Simulation summary

Within r²SCAN+U, a random alloy of In2V0.75Ti0.25O5 in Pna21 is found to have an enthalpy of mixing of 0.0 meV per atom, an interaction parameter of mixing Ω_mix of 0.001 eV per shared site, a net spin moment ms of 0.09 Bohr magnetons per atom, a mass per unit volume of 6.35 g/cm^3 and a volume expansion relative to Vegard's rule of 0.0 %. the T2-molybdenum borosilicide(101) surface (a half-occupied layer of Si termination above Mo) was studied in r2SCAN meta-GGA, where its out-of-plane displacement of outer silicon atoms (positive away from the slab centre) equals 0.02 Å. Cu migration by the interstitial mechanism in InP (zinc-blende, charge +1) was studied in HSE06 hybrid DFT, where its three-dimensional diffusion barrier equals 0.71 eV. Within HSE06 hybrid DFT, the Ca3SiO(121) surface in Imma (2 Ca termination above Ca, from the bulk band edges) (remark: The ionisation energy lies outside the usual range, so it may be wrong) is found to have an electron affinity of 1.13 eV. Within r²SCAN with HSE06 band edges, Sc on Sr's site in SrSc2S4 in Pnma (remark: further charges may be stable) is found to have a transition level ε(0/+1) measured from the VBM of 1.89 eV and a transition level ε(0/+1) measured down from the CBM of 0.45 eV. Within r2SCAN meta-GGA, the BiAu2Er5(001) surface in I4/mcm (a half-occupied layer of Bi termination above 2 Er) is found to have an out-of-plane displacement of outer bismuth atoms (positive away from the slab centre) of -0.08 Å. The (100) surface of ScNb2Al4 in I4/mmm (ending in 2 Al over ScNb2) was studied in r2SCAN meta-GGA, where its directionally averaged tensile surface stress equals 3.0 N/m. O vacancy in K2ZrGe2O7 in C2/c (site 4e at 0 0.14 0.25) was studied in HSE06 hybrid DFT, where its transition level ε(0/+2) measured from the VBM equals 2.83 eV and its transition level ε(0/+2) measured down from the CBM equals 3.11 eV. Within r²SCAN+U+rVV10, MnCa3Cl8 in R-3m is found to have a V/N of 26.3 Å^3/atom. Within HSE06 hybrid DFT, F vacancy in RbZnBe3F9 in P-6c2 (site 12l at 0.08 0.42 0.12) is found to have a transition level ε(0/+1) measured from the VBM of 6.42 eV, a transition level ε(0/+1) measured down from the CBM of 2.38 eV, a transition level ε(-1/0) measured from the VBM of 6.48 eV and a transition level ε(-1/0) measured down from the CBM of 2.32 eV. The (01-12) surface of CrMoF6 in R-3 (ending in F over 2 F, from the bulk band edges) was studied in HSE06 hybrid DFT, where its electron affinity equals 4.59 eV. Within r2SCAN meta-GGA, the ordered Zr0.5Ti0.5O2(010) surface in P2/c (2 O termination above Zr, from the bulk band edges) is found to have an electron affinity of 4.69 eV. Within HSE06 hybrid DFT, a Si vacancy adjacent to a H interstitial in 3C-silicon carbide (remark: v_Si–H_i(+1) can rearrange into a lower defect; v_Si–H_i can rearrange into a lower defect; shallow levels aren't counted) is found to have a maximum stable charge of 1 e. the L21 InMnNi2(111) surface (a half-occupied layer of Mn termination above Ni) was studied in r2SCAN meta-GGA, where its out-of-plane displacement of outer manganese atoms (positive away from the slab centre) equals -0.19 Å. An O-on-F antisite defect in SnB2O3F2 in P31m was studied in r²SCAN+rVV10 with HSE06 band edges, where its unpaired electron number in the q = +1 state equals 0.00, its unpaired electron number in the q = 0 state equals 1 and its unpaired electron number in the q = -1 state equals 0.00. Ba2Cd in I4/mmm was studied in r²SCAN+rVV10, where its monolayer strain on release from the crystal equals -1.8 %, its bulk interlayer spacing equals 7.64 Å and its min. interlayer contact length equals 4.74 Å.